DFT results

According to rigid-ion Morse (force field), ZrSnO4 (space group I41/a) (remark: doubtful: the cell and its end members may not have kept one structure) has a mixing enthalpy with respect to P42/nmc ZrO₂ and P42/nmc SnO₂ of 11.34 meV/atom.